Computed values

r2SCAN meta-GGA gives BaSnS2 (space group P21/c) an enthalpy of formation of -1.51 eV/atom.
r2SCAN meta-GGA predicts that KCoFeS2 (space group I-4m2) has an enthalpy of formation of -0.78 eV/atom.